First-principles data

Within hybrid DFT (HSE06), CuNiInF6 in P-31c is found to have a sizes of the largest moments within atomic spheres (Ni) of 1.75 μB.
Li2MgNpSe4 in P2/m was studied in DFT (r2SCAN), where its energy above hull equals 5 meV/atom, its cohesive energy equals 3.95 eV/atom, its density equals 5.53 g/cm³ and its formation energy with spin-orbit coupling equals -1.529 eV/atom.